DFT results

GeMoCSn (space group P3m1) | PBEsol | density of states N(E) averaged over approximately E_F ± 0.2 eV 0.361 states/eV per atom | mean Fermi speed 4.052 10⁵ m/s
LaScO3 (space group P-3m1), on the lattice of LaYO3 | PBE (remark: without LO-TO splitting) | highest optical phonon frequency at Γ 595 cm-1
C15 ZrMo2 (space group Fd-3m), +1.6% biaxial strain in the (001) plane | PBEsol | density of states N(E) averaged over approximately E_F ± 0.2 eV 0.559 states/eV per atom | E_strain 6.880 meV atom⁻¹ | mean in-plane normal stress in the tension-positive convention 3.713 GPa
ScCu2GaO4 (space group P312) | MACE-MPA-0 (machine-learned potential) | Hill-averaged shear modulus G_H 47.17 GPa | aggregate Young's modulus Y (VRH) 126.4 GPa | maximum phonon frequency at Γ (simulation cell) 702.2 cm-1 | energy relative to the P-3m1 ordering 6.910 meV atom⁻¹ | ν_VRH 0.340 | polycrystalline longitudinal sound velocity 6.145 km s⁻¹
TiNb4CN4 (space group C2/m), +3% uniaxial strain along [100] | r²SCAN | calculated bandgap 0.0 eV
CaCN2 (space group R-3m), -1% biaxial strain in the (0001) plane | SevenNet-0 (machine-learned potential) | E_strain 1.006 meV atom⁻¹ | mean in-plane normal stress in the tension-positive convention -1.091 GPa
hcp Fe (space group P6_3/mmc), -1.5% uniaxial strain along [11-20] | EAM (force field) | lowest zone-centre optic mode frequency (negative when imaginary) 92.66 cm-1
TaWMoS6, nanosheet, +2.4% biaxial strain in its plane | PBEsol | work function φ 5.8 eV
MnZn3 (space group Pm-3m), on the lattice of MnNi3 | r²SCAN | magnetic moment 0.6 μ_B/atom
NaLaZr2O6 (space group Amm2) | r²SCAN (remark: doubtful) | average electron effective mass 0.81 m_e
LaZrBr2 (space group R3m) | PBE+D3(BJ) | cell length a 3.688 Å | unit-cell parameter c 29.36 Å | crystallographic density D_x 5.616 g/cm^3 | ⟨d_NN⟩ 2.912 Å | shortest Zr–X distance (X in the first shell) 2.784 Å | distance from zirconium to the furthest atom in its first coordination sphere 2.784 Å
ordered Sn0.5Ge0.5S0.5Se0.5 (space group P2_1/m) | rev-vdW-DF2 | shortest Ge–X distance (X in the first shell) 2.453 Å | distance from germanium to the furthest atom in its first coordination sphere 2.644 Å
rocksalt HfC (space group Fm-3m) | PBE | enthalpy of formation -1.0 eV atom⁻¹; vs experimental value: formation enthalpy -52.3 kcal/mol (298 K)
ordered NbAs0.25P0.75 (space group Cm) | PET-MAD-S 1.6 (machine-learned potential) | compression modulus 166 GPa
Pb2ZrSnO6 (space group Pmm2), +1% biaxial strain in the (001) plane | PET-OMAD-S (machine-learned potential) | E_strain 2.080 meV atom⁻¹ | mean in-plane normal stress in the tension-positive convention 2.354 GPa
BaSrRu2O6 (space group Imm2), at 5 GPa | PBEsol | cell length a 5.524 Å | unit cell dimension b 7.815 Å | unit-cell parameter c 5.570 Å | crystallographic density D_x 7.225 g/cm^3 | ⟨d_NN⟩ 2.084 Å | shortest O–X distance (X in the first shell) 1.964 Å
MgTeO (space group R3) | MACE-MPA-0 (machine-learned potential) (remark: without LO-TO splitting) | highest optical phonon frequency at Γ 420 cm-1
NbMoSe4 (space group P-6m2) | PBE | density of states N(E) averaged over approximately E_F ± 0.2 eV 0.461 states/eV per atom
AgLiS (space group Pnma) | PBEsol | V/N 18 Å³/atom
HT-clinoenstatite MgSiO3, +3% biaxial strain in the (001) plane, other dimensions held | r²SCAN | ⟨d_NN⟩ 1.707 Å | shortest Mg–X distance (X in the first shell) 2.019 Å | distance from magnesium to the furthest atom in its first coordination sphere 2.443 Å
ordered PdGe0.5Si0.5 (space group Pmn2_1), +1.5% uniaxial strain along [001] | SevenNet-0 (machine-learned potential) | V/N 16 Å³/atom
In2CrNiO6 (space group P21/c) | r²SCAN | magnetic moment 0.4 μ_B/atom
NbW2MoC4 (space group Cmm2) | MACE-MPA-0 (machine-learned potential) (remark: without LO-TO splitting) | highest optical phonon frequency at Γ 602 cm-1
Ti3InO6 (space group R3) | r²SCAN | calculated bandgap 0.0 eV